Calculated properties

formula & space group & case & theory & vacancy-induced change in total magnetic moment [μB] \\
\hline
CuNb$_{2}$Te$_{4}$ & Pm, #6 & neutral copper vacancy & r2SCAN+rVV10 & 0.00 \\